formula  symmetry  functional  result
Mg5Ga3  Cmmm  r2SCAN  absorptive part of the interband relative permittivity at 0.5 eV 110; absorptive part of the interband relative permittivity at 0.75 eV 75; absorptive part of the interband relative permittivity at 1 eV 65; absorptive part of the interband relative permittivity at 1.25 eV 55; absorptive part of the interband relative permittivity at 1.5 eV 36; absorptive part of the interband relative permittivity at 2 eV 26
SrMgSb2  I4/mmm  r2SCAN+rVV10  D(EF) with spin-orbit interaction 0.18 per eV per atom
Cu2NiMn3(PO4)6  P1  r2SCAN+U  energy above the convex hull 65 meV per atom; volumetric mass density 3.72 g/cm³
Sn3Sb  C222  r2SCAN+rVV10  CIE L* 93; color coordinate a* 0.00; b* 1; chroma C* 1